First-principles data

According to r²SCAN+rVV10, CoCs3Br5 (space group No. 140) has a theoretical density of 4.21 g cm⁻³, an energy above the lowest-energy combination of other phases of -1 meV/atom and an atomisation energy per atom of 3.26 eV atom⁻¹.
According to DFT (r2SCAN), Li4MnOCl4 (space group Cm) has an enthalpy of formation of -2.0 eV atom⁻¹.